[PBE+D3(BJ)] WSSe [P-3m1], (0001) biaxial strain, ε = +1.2%: strain perpendicular to the (0001) plane = -0.412 %
[PBE] AlNb2C MAX phase, (0001) biaxial strain, ε = +1.5%: strain perpendicular to the (0001) plane = -1.173 %
[PBEsol] Al4HgNi [R-3m], (0001) biaxial strain, ε = -1%: strain perpendicular to the (0001) plane = 1.051 %
[PBEsol] Bi2CuLiS6 [R3], (0001) biaxial strain, ε = +1.2%: strain perpendicular to the (0001) plane = -1.444 %
[PBEsol] AlScYN3 [P3m1], (0001) biaxial strain, ε = +0.5%: strain perpendicular to the (0001) plane = -0.229 %
[PBE+D3(BJ)] PtNiTe2 [R3m], -0.5% biaxial strain in the (0001) plane: strain perpendicular to the (0001) plane = 0.644 %
[r2SCAN] Mg3Sb2 [P-3m1], -0.75% biaxial strain in the (0001) plane: strain perpendicular to the (0001) plane = 0.369 %
[PBEsol] BST 50/50 [R3m], (0001) biaxial strain, ε = +0.75%: strain perpendicular to the (0001) plane = -0.309 %
[PBEsol] GeTi3O8 [R3m], +2.4% biaxial strain in the (0001) plane: strain perpendicular to the (0001) plane = -2.893 %
[PBE+D3(BJ)] Ga4TeSe3 [P3m1], (0001) biaxial strain, ε = +2.4%: strain perpendicular to the (0001) plane = -1.800 %
[PBEsol] Nb2TaN3 [R32], (0001) biaxial strain, ε = -3%: strain perpendicular to the (0001) plane = 1.211 %
[PBE+D3(BJ)] MoSTe [R3m], (0001) biaxial strain, ε = +3%: strain perpendicular to the (0001) plane = -1.891 %
[PBEsol] Ga3Ti2Hf3 [P63/mcm], (0001) biaxial strain, ε = +0.8%: strain perpendicular to the (0001) plane = -0.495 %
[PBE+D3(BJ)] Ga4Se3S [P3m1], +1% biaxial strain in the (0001) plane: strain perpendicular to the (0001) plane = -0.648 %
[PBEsol] ZnHgTe2 [R3m], (0001) biaxial strain, ε = +3%: strain perpendicular to the (0001) plane = -2.125 %
[PBEsol] Cu6RhIr [P-6m2], (0001) biaxial strain, ε = +1.6%: strain perpendicular to the (0001) plane = -1.222 %
[r2SCAN+D3(BJ)] Ga5In3Se6S2 [P3m1], (0001) biaxial strain, ε = -1%: strain perpendicular to the (0001) plane = 0.594 %
[r2SCAN] Ga3P2Sb [P3m1], (0001) biaxial strain, ε = -3%: strain perpendicular to the (0001) plane = 1.334 %
[PBE] GaIn3SbAs3 [R3m], (0001) biaxial strain, ε = -0.5%: strain perpendicular to the (0001) plane = 0.265 %
[PBE] AlGaInP3 [P3m1], (0001) biaxial strain, ε = -2%: strain perpendicular to the (0001) plane = 1.012 %
[PBE] FeCrAs2 [P-3m1], (0001) biaxial strain, ε = +1%: strain perpendicular to the (0001) plane = -0.777 %
[PBEsol] SnNi2Sc2S [R3m], (0001) biaxial strain, ε = +1%: strain perpendicular to the (0001) plane = -0.633 %
[LDA] Hg3Mg3BeS7 [R3m], (0001) biaxial strain, ε = +1%: strain perpendicular to the (0001) plane = -0.875 %
[PBEsol] NbTa2HfN4 [P-6m2], (0001) biaxial strain, ε = +2.4%: strain perpendicular to the (0001) plane = -1.254 %